{"formula": "TiCo4Be3", "sg": "P4/mmm", "xc": "r2SCAN", "modulus of rigidity (G) [GPa]": 126, "Young modulus [GPa]": 315}
{"formula": "BiScGaO4(01-15) surface", "sg": "R-3m, No. 166", "xc": "r2SCAN", "surface formation energy [J m⁻²]": 0.58}
{"formula": "WRe(102) surface", "sg": "P4/nmm, No. 129", "xc": "r2SCAN", "surface formation energy [J m⁻²]": 3.25}
{"formula": "FeVO3", "sg": "R32, No. 155", "measured": "FeVO3 (phase not stated): saturation moment per atom = 0.03 μB (4.2 K, at 11 kG, weak net moment, vibrating coil magnetometer)", "xc": "r²SCAN+U", "remark": "the magnetic order is undecided", "maximum local moment m_max [μ_B]": 3.92, "net magnetization [T]": 0.69, "E(lowest non-FM order) − E(FM) [meV per magnetic atom]": -129}